{"compound": "NiPt₂Co₃Pd₂", "space_group": "#119", "system": "+1.5% isotropic strain within the (100) plane", "method": "PET-OMat-S (machine-learned potential)", "E_strain [meV atom⁻¹]": 4.119, "average in-plane stress (tensile positive) [GPa]": 3.192}